- Pt$_{7}$Co (Fm$\bar{3}$m, #225): r²SCAN mean density of states in a window of roughly ±0.4 eV centred on E$_{F}$ 0.978 states/eV per atom, spin polarization near the Fermi level -15.36 %, maximum site-projected spin moment 2.353 μ_B, enthalpy of mixing ΔH$_{mix}$ with respect to pure Fm$\bar{3}$m cobalt and Fm$\bar{3}$m platinum -86.58 meV/atom
- Ti$_{2}$Zr$_{3}$Sb$_{3}$ (P6$_{3}$/mcm, #193), Nb atom occupying a Ti lattice site, substitution level 1/8: HSE06 mean density of states in a window of roughly ±0.4 eV centred on E$_{F}$ 0.663 states/eV per atom
- InPd$_{2}$AgAu (Cm, #8): r²SCAN mean density of states in a window of roughly ±0.4 eV centred on E$_{F}$ 0.417 states/eV per atom
- PtCuAl6 (Pmmm), Si substituting for Al (site 1 of 3), 1 in 24: optB88-vdW mean density of states in a window of roughly ±0.4 eV centred on E$_{F}$ 0.340 states/eV per atom
- NbCrCN (R3m, #160): WC mean density of states in a window of roughly ±0.4 eV centred on E$_{F}$ 0.380 states/eV per atom, spin polarization near the Fermi level 4.52 %, maximum site-projected spin moment 2.190 μ_B
- SnPdZr (P6$_{3}$/mmc, #194), neutral Sn monovacancy, periodic cell with 36 atoms: GGA-PBEsol mean density of states in a window of roughly ±0.4 eV centred on E$_{F}$ 0.528 states/eV per atom
- MnCrMg$_{6}$O$_{8}$ (P4/mmm, #123): HSE06 mean density of states in a window of roughly ±0.4 eV centred on E$_{F}$ 0.009 states/eV per atom, maximum site-projected spin moment 4.379 μ_B
- Ga$_{7}$Pt$_{4}$Sr$_{3}$ (P$\bar{1}$, #2), Fe atom occupying a Pt lattice site (5-fold site), substitution level 1/8: r²SCAN mean density of states in a window of roughly ±0.4 eV centred on E$_{F}$ 0.432 states/eV per atom, spin polarization near the Fermi level -5.97 %, net μ$_{spin}$ per cell 2.605 μ_B, maximum site-projected spin moment 2.815 μ_B
- RhPtCu2 (P4/mmm), Ga substituting for Pt, 1 in 8: HSEsol mean density of states in a window of roughly ±0.4 eV centred on E$_{F}$ 0.787 states/eV per atom
- Fe2Pt2PdMn2Ni (C2/m): GGA-PBEsol mean density of states in a window of roughly ±0.4 eV centred on E$_{F}$ 1.121 states/eV per atom, spin polarization near the Fermi level -12.22 %, maximum site-projected spin moment 3.164 μ_B, ΔE$_{mix}$ vs. C2/m Fe$_{2}$Pt$_{2}$PdNi$_{3}$ and C2/m Fe$_{2}$Pt$_{2}$PdMn$_{3}$ -60.16 meV/atom
- Nb3Si5C8 (P3m1), N substituting for C (site 4 of 8), 4.17% N: LDA mean density of states in a window of roughly ±0.4 eV centred on E$_{F}$ 0.386 states/eV per atom
- AlCo$_{2}$Ge$_{2}$ (P$\bar{3}$m1, #164), neutral N interstitial defect, periodic cell with 30 atoms: r²SCAN (remark: doubtful: the average over energy may be far from the value at the Fermi level itself, and can even change the other way) mean density of states in a window of roughly ±0.4 eV centred on E$_{F}$ 0.341 states/eV per atom
- delafossite CoPdO$_{2}$ (R$\bar{3}$m, #166), Be atom occupying a Co lattice site, substitution level 1/7: HSE06 mean density of states in a window of roughly ±0.4 eV centred on E$_{F}$ 0.070 states/eV per atom
- PaO2 (Fm-3m), Nb substituting for Pa, 1 in 8: r²SCAN mean density of states in a window of roughly ±0.4 eV centred on E$_{F}$ 0.959 states/eV per atom
- Cu$_{4}$Ag$_{3}$LiBa$_{4}$As$_{8}$ (I$\bar{4}$2m, #121): r²SCAN mean density of states in a window of roughly ±0.4 eV centred on E$_{F}$ 0.380 states/eV per atom, ΔE$_{mix}$ vs. P4/nmm BaAgCuAs$_{2}$ and P4/nmm BaLiCuAs$_{2}$ -6.258 meV/atom
- Cd3CoO4 (Pm-3m): GGA-PBEsol (remark: not the ground state) mean density of states in a window of roughly ±0.4 eV centred on E$_{F}$ 0.526 states/eV per atom, spin polarization near the Fermi level -84.79 %, G$_{Hill}$ 43.82 GPa, modulus of elasticity (Hill average) 120.2 GPa, highest zone-center phonon frequency of the computed cell 426.1 cm-1, maximum site-projected spin moment 2.590 μ_B
- GaPdBa (P6$_{3}$/mmc, #194), Sr atom occupying a Ba lattice site, x_Sr = 12.5%: rev-vdW-DF2 mean density of states in a window of roughly ±0.4 eV centred on E$_{F}$ 0.763 states/eV per atom
- Sc$_{5}$Si$_{2}$Sb (Fmmm, #69), neutral Si-on-Sb antisite defect, periodic cell with 32 atoms: HISS mean density of states in a window of roughly ±0.4 eV centred on E$_{F}$ 0.816 states/eV per atom
- Pd$_{7}$Ti (Fm$\bar{3}$m, #225): r²SCAN mean density of states in a window of roughly ±0.4 eV centred on E$_{F}$ 0.981 states/eV per atom
- FeIrB (Fdd2), neutral B vacancy, 24-atom cell: r²SCAN mean density of states in a window of roughly ±0.4 eV centred on E$_{F}$ 0.521 states/eV per atom, spin polarization near the Fermi level -48.37 %, net μ$_{spin}$ per cell 24.34 μ_B, maximum site-projected spin moment 3.167 μ_B
- Al$_{2}$GaN$_{2}$As (P1, #1), neutral Cu interstitial defect, periodic cell with 24 atoms: optB86b-vdW mean density of states in a window of roughly ±0.4 eV centred on E$_{F}$ 0.122 states/eV per atom
- PdF$_{5}$ (C2/c, #15): rVV10 mean density of states in a window of roughly ±0.4 eV centred on E$_{F}$ 0.911 states/eV per atom
- TaSn2SSe5 (P3m1), neutral S-on-Se antisite (site 5 of 5), 36-atom cell: TASK mean density of states in a window of roughly ±0.4 eV centred on E$_{F}$ 0.228 states/eV per atom
- PdScY (Pnma, #62): GGA-PBEsol mean density of states in a window of roughly ±0.4 eV centred on E$_{F}$ 1.069 states/eV per atom
- Ru$_{5}$VTa$_{2}$ (Pbam, #55): SCAN mean density of states in a window of roughly ±0.4 eV centred on E$_{F}$ 0.482 states/eV per atom
- B2 nickel monoaluminide (Pm$\bar{3}$m, #221), Re atom occupying a Ni lattice site, substitution level 1/16: GGA-PBEsol mean density of states in a window of roughly ±0.4 eV centred on E$_{F}$ 0.469 states/eV per atom
- CaZrFe4Si4 (P4/mmm), Al substituting for Si (5-fold site), 1 in 16: GGA-PBEsol (remark: doubtful: the cells may be in different spin or electronic states, so their differences needn't come from the stated change) mean density of states in a window of roughly ±0.4 eV centred on E$_{F}$ 0.903 states/eV per atom, spin polarization near the Fermi level -3.54 %, net μ$_{spin}$ per cell 1.548 μ_B, maximum site-projected spin moment 0.964 μ_B
- W$_{2}$Ti$_{2}$C$_{3}$ (R3m, #160): r²SCAN mean density of states in a window of roughly ±0.4 eV centred on E$_{F}$ 0.408 states/eV per atom
- AuPd$_{5}$Sr$_{8}$ (I$\bar{4}$, #82): rev-vdW-DF2 mean density of states in a window of roughly ±0.4 eV centred on E$_{F}$ 0.472 states/eV per atom
- AlInBSb$_{3}$ (Imm2, #44): HSE06 mean density of states in a window of roughly ±0.4 eV centred on E$_{F}$ 0.027 states/eV per atom
- Ta$_{3}$HfC$_{2}$As$_{2}$ (P3m1, #156), neutral C monovacancy (next to 3 Hf and 3 Ta), periodic cell with 32 atoms: r2SCAN+SOC mean density of states in a window of roughly ±0.4 eV centred on E$_{F}$ 0.311 states/eV per atom
- InPtF$_{6}$ (P$\bar{1}$, #2): r²SCAN (remark: doubtful: the average over energy may be far from the value at the Fermi level itself, and can even change the other way) mean density of states in a window of roughly ±0.4 eV centred on E$_{F}$ 0.336 states/eV per atom